First-principles data

Q: What does HSE06 give for GaAl₂InAs₂Sb₂ (space group Pm)?
A: The calculated smallest valence-to-conduction band gap at the same k-point is 0.727 eV.